At the PBEsol level, the (110) surface of K3In2Br5 (space group I4/mmm) (6.5 Å film) shows an E_vac − E_CBM of 1.99 eV.
According to r2SCAN+SOC, the orthorhombic In₄GaN₅(100) surface (space group Imm2, No. 44) (5.2 Å film) has an E_vac − E_CBM of 4.51 eV.
At the HISS level, an atomically thin sheet of monoclinic HgPtCl₆ (space group C2/m, No. 12) (1 layer) shows an E_vac − E_CBM of 5.16 eV.
At the EV93 level, the monoclinic AuGaS₂(010) surface (space group Cc, No. 9) (16.8 Å film) shows an E_vac − E_CBM of 3.49 eV.